Crystal  Symmetry  Case  Method  Remark  E_form [eV]
Zr3Se2Te4  P-3m1  neutral Zr vacancy (next to 6 Se), 36-atom cell, from the pure elements  r²SCAN+rVV10  doubtful: it includes the strain energy of another functional's geometry  7.6
Rh2BaP2  I4/mmm, tetragonal  neutral rhodium-on-phosphorus antisite (RhP), 25-atom cell, from the pure elements  SCAN  doubtful: it includes the strain energy of another functional's geometry  1.4
Pb8SSe7  Pmmm, orthorhombic  neutral sulfur-on-selenium antisite (SSe) (site 3 of 4), 32-atom cell, from the pure elements  AM05  doubtful: it includes the strain energy of another functional's geometry  0.2
Mg2ScZn  F-43m  neutral Zn vacancy, 32-atom cell, from the pure elements  SevenNet-l3i5 (machine-learned potential)  -  1.5
Zn4S2SeTe  P-4m2, tetragonal  neutral selenium-on-tellurium antisite (SeTe), 32-atom cell, from the pure elements  DFT (r2SCAN)  -  -0.8
Zn2PtY3  P-3m1, trigonal  neutral missing yttrium atom (VY) (8-fold site), 36-atom cell, from the pure elements  DFT (PBEsol)  doubtful  2.4
Ni2PdIrSi2  P4mm, tetragonal  neutral palladium-on-iridium antisite (PdIr), 24-atom cell, from the pure elements  PET-OMat-S (machine-learned potential)  -  -0.5
HfCuAl2  P4/mmm  neutral Cu-on-Hf antisite, 32-atom cell, from the pure elements  DFT (PBEsol)  -  2.0
AlScLa2O6  R3, rhombohedral  neutral oxygen interstitial (O_i), 30-atom cell, from the pure elements  MACE-MPA-0 (machine-learned potential)  -  0.2
Ga3In5Te8  I4/mmm, tetragonal  neutral missing tellurium atom (VTe) (next to 1 Ga and 5 In), 32-atom cell, from the pure elements  revTPSS  doubtful: it includes the strain energy of another functional's geometry  1.6
Ga3CuPt2  R-3c, rhombohedral  neutral missing platinum atom (VPt), 24-atom cell, from the pure elements  DFT (r2SCAN)  -  2.5
Pd5La2Ge2  P4/mmm, tetragonal  neutral palladium-on-germanium antisite (PdGe), 36-atom cell, from the pure elements  SevenNet-l3i5 (machine-learned potential)  -  0.3